Calculated properties

[ωB97M-V/SMD//B3LYP-D4] first TS of the aqueous Ga(OH)₂(H₂O)-SbH₂ + HBr reaction (Ga-Sb bond breaking, cluster model of GaSb), 3 further explicit waters, etchant at 1 mol/L, its parts already together, direct path with no adduct; at this point: H transfer: WBI(Ga–Sb_leaving) = 0.87, q_IAO(central Ga) = 1.06 e, IAO partial charge of the leaving antimony atom = 0.33 e
[optB88-vdW//r²SCAN+rVV10] bare W(110) surface, reaction HfI4 → HfI3* + I* at a full inhibitor layer of ethanol (bound by EtOH → C2H5O* + ½ H2; 6.7 per nm²), less one molecule per cell,, 1.48 nm² cell (remark: not checked against measurements; the inhibitors move aside, over an unknown barrier; the reference layer relaxed to a lower form): energy change of reaction from isolated reactants to adsorbed products = 0.07 eV
[PBEsol ΔSCF on r²SCAN+rVV10 geometries] α-cristobalite SiO2(101) with 4.9 single silanols per nm², C atom (bonded to 2 H, C and In; one of 3 alike) of intact adsorbed InEt3, coverage 0.61 per nm² (remark: not checked against measurements): core-level C 1s binding-energy shift (relative to C bonded to 2 H, C and In in gaseous InEt3) = -0.58 eV
[r²SCAN] nickel monoaluminide (space group No. 221), P interstitial (Pᵢ), most stable site, P next to 4 Ni and 4 Al: energy quantum of the softest of the three localised phosphorus vibrations with the host held fixed = 43 meV, intermediate ħω of the three localized P modes in a rigid host lattice = 51 meV, highest of the three localised-mode energies of phosphorus (frozen host) = 57 meV
[rev-vdW-DF2] *CHCHCHCHC + *O → *CCHCHCHC + *OH on Ir(111) (remark: not checked against measurements): energy change of the surface reaction, each species adsorbed on its own = 0.09 eV
[PBEsol ΔSCF on r²SCAN+rVV10 geometries] Mo(110)-(2×1) with 0.5 ML of O in threefold hollow sites, surface Mo atom (bonded to 2 O and 10 Mo, and to O of the adsorbate; 1.1 Å below the adsorbate-free surface's top heavy atom) beside intact adsorbed butanal, coverage 0.89 per nm² (remark: its lab check passed, but had no case like this): Mo 3d5/2 core-level binding energy relative to E_F (calibrated against one experimental peak) = 228.35 eV, XPS chemical shift of Mo 3d5/2 from the substrate component = 0.46 eV
[HSE06 (partly with r²SCAN force constants) + T-matrix and Boltzmann transport] alpha-aluminum oxide, Hf replacing Al (Hf(Al)), charge +1, no free-carrier scattering, 1e20 defects/cm³, 300 K, relaxation-time approximation (remark: the same calculation in r2SCAN missed its lab check on dopants that give free carriers; the defect's scattering is probably a little low; may not be converged in the phonon mesh): vibrational frequency below which modes carry 50% of the phonon heat flux = 5.5 THz, Λ_ph at 50% cumulative κ_ph = 26 nm
[RPBE//rev-vdW-DF2] Ru(cymene)(chd) adsorbed on Ru(0001) precovered with 5.7 NH per nm², 1.59 nm² cell, chd: 1,3-cyclohexadiene, cymene: p-cymene (remark: the same calculation in rev-vdW-DF2 missed its lab check on clean surfaces): adsorption energy E_ads (negative = bound) = 0.43 eV